1. Br$_5$CdSrTl (space group C2/c): r²SCAN+rVV10 Br 4p-band center vs. VBM (occupied states) -1.17 eV
2. Eu3Ni6Si2 (space group Im-3m): r2SCAN meta-GGA shear modulus G 53.0 GPa, E-modulus 135 GPa, Poisson's ratio σ 0.27, density 8.30 g/cm^3, bulk modulus 97.3 GPa, universal elastic anisotropy index 0.52
3. Tm$_2$(C$_2$O$_4$)$_3$·6H$_2$O (space group P$\bar{1}$): r²SCAN+rVV10 nearest-neighbour H–O distance 0.97 Å, nearest-neighbour C–O distance 1.25 Å, nearest-neighbour Tm–O distance 2.26 Å
4. BiLaTe (space group P4/nmm): r²SCAN+rVV10 stiffness matrix element C$_{11}$ 103 GPa, stiffness matrix element C$_{12}$ 53.4 GPa, stiffness matrix element C$_{13}$ 29.7 GPa, stiffness matrix element C$_{33}$ 87.2 GPa, stiffness matrix element C$_{44}$ 24.6 GPa, stiffness matrix element C$_{66}$ 63.6 GPa